Simulation summary

Q: What does optB88-vdW give for HfTiSiGe (P21/m)?
A: The computed VBM–CBM gap is 0.00 eV.